Simulation summary

formula & case & method & remark & εr^S (static, mean) & smallest principal component of the clamped static dielectric tensor & intermediate principal static κ at fixed strain & highest principal static k value at fixed strain \\
\hline
t-phase ZrO2 (space group P42/nmc) with 3.12 cation% Ba and 6.25 cation% Ta & fully relaxed, single Zr29Ta2BaO64 SQS & DFT (PBEsol) & the same calculation in r2SCAN+rVV10 missed its lab check; the tetragonal cell is distorted, and is tetragonal only on average & 43.9 & 23.1 & 51.2 & 57.4 \\